crystal  space group  system  method  remark  result
bixbyite indium(III) oxide  Ia-3  In-site Sn, lowest-energy structure taken separately for each charge  HSE06  not checked against measurements  ΔE^f (q = +1, EF = Ev, hydrostatic, ΔV/V0 = -1.5%) -32 meV; ΔE^f (q = +1, EF = Ev, hydrostatic, ΔV/V0 = +1.5%) 31 meV; change in defect formation energy at -2% biaxial strain in the (001) plane, most favorable orientation, charge state +1, Fermi level at the VBM -3 meV; change in defect formation energy at +2% biaxial strain in the (001) plane, most favorable orientation, charge state +1, Fermi level at the VBM 77 meV; ΔE_form (-1% strain, uniaxial stress ∥ [110], q = +1, EF at VBM, most stable orientation) -11 meV; ΔE_form (+1% strain, uniaxial stress ∥ [110], q = +1, EF at VBM, most stable orientation) 1 meV
third transition state in the aqueous oxidation of the Si-Si bond of SiH2(OH)-Si(SiH3)2GeH3 (a cluster model of SiGe) by H2O2  -  3 further explicit waters, etchant at 1 mol/L, multistep oxidation; at this point: Si-O forms, Si-Si breaks, O-O breaks and H transfer  B3LYP-D4/C-PCM  -  Si–Si_LG distance (LG: leaving group) 2.478 angstrom; imaginary frequency magnitude 459 cm-1